First-principles data

Crystal  Space group  System  Method  Remark  Smallest-magnitude principal value of the ³³S hyperfine tensor [MHz]  Intermediate-magnitude principal value of the ³³S hyperfine tensor [MHz]  Sulfur-33 hyperfine interaction principal value of greatest magnitude [MHz]
α-quartz SiO₂  P3₂21  complex of sodium at an interstitial site and sulfur replacing oxygen, charge 0, spin 1/2, about C1 symmetry, nucleus: S with 2 Si at 2.06 to 2.24 Å and 1 Na at 2.69 Å, part of the defect, 2.24 Å from the atom with the most spin  HSE06  the isotropic part lacks core polarization  10.0  10.1  18.7